DFT results

r2SCAN-D4//ωB97X-D3(BJ) predicts that the gas-phase EI fragmentation pathway TaHF + e⁻ → TaF + H⁺ + 2e⁻ (remark: not checked against measurements; a ground state's spin is unsure) has an E_th (thermochemical, 0 K) of 16.72 eV.

LAK on r2SCAN geometries gives an O atom (bonded to 3 Ga; 2.52 Å from the defect) at an O vacancy holding one H (charge +1; as H on metal; the missing O was bonded to 2 Ga and 1 Zn; nearest metals Ga at 1.8 Å, Ga at 2.0 Å, Zn at 2.7 Å, Zn at 2.9 Å and Zn at 3.2 Å) in non-crystalline InGaZnO₄ formed by cooling at 3 kelvin per picosecond (remark: such values missed their lab check; a learned potential made the glass) a NQCC C_Q for ¹⁷O of 4.56 MHz.

PBEsol ΔSCF on r2SCAN+rVV10 geometries gives an N atom (bonded to H, N and C) of intact adsorbed benzotriazole on Mo(110), with half a layer of O in threefold hollows (2×1) (coverage 0.89 per nm²) (remark: its lab check passed, but had no case like this) a N 1s binding energy (referenced to the Fermi level, calibrated to one measured line) of 400.59 eV.

scalar-relativistic r2SCAN gives a pair of neutral S and Ta atoms in vacuum (sign convention: + for a positive Ta end, state: lowest found) an electric dipole moment at an internuclear distance of 0.6 Å of -0.46 D, an electric dipole moment at an internuclear distance of 0.7 Å of -0.50 D, an electric dipole moment at an internuclear distance of 0.8 Å of -0.14 D, an electric dipole moment at an internuclear distance of 0.9 Å of 0.57 D, an electric dipole moment at an internuclear distance of 1 Å of 0.62 D and an electric dipole moment at an internuclear distance of 1.1 Å of 0.83 D.

rev-vdW-DF2 gives CH₃CO/Rh(211) a shortest C–Rh bond length between adsorbate and surface of 1.94 Å, a shortest O–Rh bond length between adsorbate and surface of 2.11 Å, an adsorbate C–H bond length of 1.10 Å, a d(C–C) in the adsorbate of 1.50 Å and an adsorbate C–O bond length of 1.26 Å.

harmonic transition-state theory on rev-vdW-DF2 predicts that the reaction HF* → F* + H* on N/Ti-terminated TiN(100) (remark: this method missed its lab check on barriers; no saddle, as the path falls straight to the products; a reactant or product has no intact minimum) has a lg(k_rev/s⁻¹) at 300 °C, site-normalised, unit coverages of 5.3.

r2SCAN gives an O atom (bonded to 1 In and 2 Ga; 3.24 Å from the defect) at interstitial H (charge +1; as a hydroxyl; nearest metals Ga at 2.4 Å, Ga at 2.5 Å, In at 2.5 Å, Ga at 2.8 Å and Ga at 2.9 Å) in amorphous In-Ga oxide (In:Ga = 1:5) (remark: not checked against measurements; a learned potential made the glass; without the cell's charged background, about 0.2 eV higher per unit of positive charge; with the core hole its sign may differ) an initial-state contribution to the O 1s binding energy shift from the average over O atoms in the defect-free film of 0.14 eV and an initial-state ΔBE(O 1s) vs. the same atom without the defect of 0.49 eV.

r2SCAN gives an O atom (bonded to 2 In, 1 Ga and 1 Zn; to 1 In, 1 Ga and 1 Zn without the defect; 3.10 Å from the defect) at an O vacancy (charge 0; the missing O was bonded to 2 In and 1 Ga; nearest metals In at 1.5 Å, In at 1.6 Å, Ga at 2.9 Å, Ga at 3.1 Å and In at 3.4 Å) in amorphous In-Ga-Zn oxide (In:Ga:Zn = 3:1:2) (remark: such values missed their lab check; a learned potential made the glass; it may ionize in a larger cell; includes a lasting rearrangement of the glass) a NQCC C_Q for ¹⁷O of 2.18 MHz and an asymmetry parameter η of the electric field gradient tensor of 0.44.

r2SCAN gives CdMo₆S₈ (No. 148) (r2SCAN-relaxed structure) a (ρ₀λ)_a, constant mean free path of 33.6 ×10⁻¹⁶ Ω m², a product of bulk resistivity and electron mean free path for current along c, with constant mean free path of 27.5 ×10⁻¹⁶ Ω m² and a resistivity scaling figure of merit ρλ (constant-λ approximation, from orientation-averaged σ) of 31.3 ×10⁻¹⁶ Ω m².

a mean-field microkinetic model on r2SCAN+rVV10//rev-vdW-DF2 (worse than guessing on published processes) gives thermally activated ALD of IrSi using Ir(C5H5)(C2H4)2/Si₃H₈ cycles on IrSi(011) terminated by silicon (cell edges b < a < c) (doses: 10 Pa for 2 s then 100 Pa for 10 s, with 5 s purges) (remark: this model missed its lab check; growth from the precursor alone may be false; the model has no sink for the precursor's carbon, so any that stays limits growth; self-limited growth, off the film's composition, with solid C favoured) a net Ir gain per ALD cycle at a substrate temperature of 400 °C of 1.1 atoms/nm² and a net Si gain per ALD cycle at a substrate temperature of 400 °C of 1.8 atoms/nm².

LAK gives B19 IrW (r2SCAN-optimized geometry with lattice parameters b < a < c) a (ρ₀λ)_a, constant mean free path of 7.14 ×10⁻¹⁶ Ω m², a (ρ₀λ)_b, constant mean free path of 7.23 ×10⁻¹⁶ Ω m², a product of bulk resistivity and electron mean free path for current along c, with constant mean free path of 9.71 ×10⁻¹⁶ Ω m² and a resistivity scaling figure of merit ρλ (constant-λ approximation, from orientation-averaged σ) of 7.87 ×10⁻¹⁶ Ω m².

LAK on r2SCAN geometries gives an In atom (neighbours O at 2.10, 2.13, 2.15, 2.22 and 2.23 Å; nearest metal Ga at 2.99 Å; 4.42 Å from the defect) at an O vacancy (charge +1; the missing O was bonded to 3 In; nearest metals In at 1.8 Å, In at 2.1 Å, In at 2.3 Å, In at 3.1 Å and Ga at 3.3 Å) in amorphous indium gallium zinc oxide with an atomic ratio of In:Ga:Zn = 2:1:1 (remark: a learned potential made the glass; it may ionize in a larger cell; this form is never the stable one in HSE06) a s-channel spin population in the atom's projector augmented-wave sphere of 0.011 electrons, an on-site p spin magnetisation within the PAW radius of 0.007 electrons and a net spin of d character in the atom's projector augmented-wave sphere of 0.001 electrons.

HSE06 ΔSCF predicts that a Si atom (bonded to 1 H at 1.49 Å and 3 Si at 2.28 to 2.33 Å; bonded to the added H; 1.0 Å into the Si0.75Ge0.25 from the interface) at interstitial H (charge -1; at the interface) in a stack of SiO2 on Si0.75Ge0.25(110) strained to Si (remark: atoms' shifts narrowly missed their lab check; one small model of the interface; the frozen core made Si's shifts 12% too large in test molecules) has a defect-induced shift in the Si 2p binding energy of the same atom of -1.63 eV.

HISS gives interstitial Rh in wurtzite GaN (P63mc) (net spin 1 μB at charge 0 and 0 μB at charge -1, in a metastable form at charge 0) (remark: such barriers missed their lab check, and real ones can be far lower) a classical barrier for electron capture at charge state 0 (configuration-coordinate diagram) of 0.01 eV, an electron capture barrier from Marcus theory (initial charge state 0) of 0.02 eV and a Marcus barrier for hole capture in charge state -1 of 1.69 eV.

r2SCAN+rVV10 predicts that the reaction Si-O + HF → Si-F + H-O of one molecule with one Si-O bond in amorphous silicon oxycarbide with 9% C and no H (modelled as Si42C10O64) (at one 1.67 Å bond picked for a low transition state, with the attacked Si bonded to 4 O, and the leaving O to 2 Si at an angle of 133° to the bond, at the transition state) (remark: the glass is a bond-switching model) has a Bader effective charge of the Si being attacked of 3.26 e, an AIM charge on the departing oxygen atom of -1.55 e, a net Bader charge on the reacting molecule's F of -0.79 e and an AIM charge on the hydrogen atom being transferred of 0.71 e.

HISS + transition-state theory with a kT/h prefactor predicts that near-interfacial V_O in an amorphous Al₂O₃/In₃GaZn₂O₈ bilayer, both layers amorphous (0.6 Å into the amorphous In3GaZn2O8 from interface 2, total charge +1, reaction: H in the O vacancy → the vacancy + H on a nearby anion) (remark: one path at one site in one model; not checked against measurements) has a log10 of the ZPE-corrected forward rate constant in s⁻¹ at 125 °C of -9.6 and a log10 of the ZPE-corrected forward rate constant in s⁻¹ at 400 °C of -0.2.

PBEsol (partly with r2SCAN force constants) + T-matrix and Boltzmann transport predicts that Hf on C's site in 4H-SiC (P63mc) (4H polytype, hexagonal (h) C site, neutral, Hf relaxed off the site, like an interstitial beside a vacancy, 1e20 defects/cm³, averaged over directions) (remark: the same calculation in r2SCAN missed its lab check; from a small supercell, whose images affect the defect strongly; rough, as it relaxed to another structure than r2SCAN's; that move may be an artifact of one k-point; rough, as its distortion may be an artifact of one k-point) has a 200 K lattice thermal conductivity of 99.0 W m⁻¹ K⁻¹, a 400 K lattice thermal conductivity of 65.5 W m⁻¹ K⁻¹ and a 600 K lattice thermal conductivity of 52.0 W m⁻¹ K⁻¹.

r2SCAN predicts that antimony substituted for silicon at the coincidence interface joining the silicon-terminated (111) faces of CoSi₂ and 3C-SiC (1 solute per 1.10 nm², 9:13 surface unit cell match, twist angle 13.9°, SiC strain 1.5% and 1.5%) (remark: not checked against measurements; an idealized interface, with no sites tried inside the SiC) has a free-surface segregation energy from a substitutional site in bulk CoSi₂ (negative if bound), solute on the CoSi₂ fracture surface of -2.43 eV.

one-shot HSE06 on r2SCAN+rVV10 orbitals and geometries gives a free-standing (100) film of 8 cation layers cut from tetragonal (P42/nmc) ZrO2 (indexed on a 3.6 × 3.6 × 5.2 Å cell, with 3 H2O taken up on each face per 37 Å² cell) (remark: not checked against measurements; some molecules are loosely bound and turn easily; sensitive to the arrangement of H; the k-mesh can miss a band edge) an E_vac − E_CBM(bulk) averaged over both faces of 1.52 eV.

DD-r2SCAN + one-dimensional multiphonon theory with HSE06 coupling gives Oᵢ in corundum (Al₂O₃) (total magnetization (μB): 1 for q = -1, 0 for q = -2) (remark: one charge is never the lowest (negative U); from an extrapolated curve; other routes probably dominate; depends on where the coupling is taken; such values missed their lab check badly, and real capture can be far faster) a direct MPE hole capture cross section at 300 K (initial charge -2) of 4.5e-17 cm².

rev-vdW-DF2 predicts that CO₂ on the (0001) surface of ruthenium precovered with 9.8 oxygen atoms per nm² (lateral cell area: 1.02 nm²) (remark: this method missed its lab check on clean surfaces) has an adsorption energy ΔE_ads (exothermic negative) of -0.21 eV.

PBE0-D3(BJ)//ωB97X-D3(BJ) gives the gas-phase dissociation TeH(SiH3) → Te(SiH3) + H (remark: not checked against measurements) a bond dissociation energy D_0 of 2.65 eV.

TASK predicts that interstitial H near the Al₂O₃/Al₀.₂₅Ga₀.₇₅N(0001) interface (a-Al₂O₃/Al₀.₂₅Ga₀.₇₅N(0001) (Ga face) interface 1, 1.2 Å into the a-Al₂O₃, 1 O bonded at q = +1, 1 Al bonded at q = -1) (remark: one site in one model; its depth differs with its charge; the same calculation in HSE06 missed its lab check) has an E_t − E_v (+1/-1), Al₀.₂₅Ga₀.₇₅N of 2.89 eV.

ωB97M(2) with measured sublimation enthalpies predicts that the reaction Ir(acac)3(g) + 6 HCHO(g) → Ir(s) + 9/2 C2H4(g) + 12 CO(g) + 15/2 H2(g) (acac: acetylacetonate) (remark: the same calculation in ωB97M-V missed its lab check) has a reaction enthalpy at 298 K of 7.39 eV.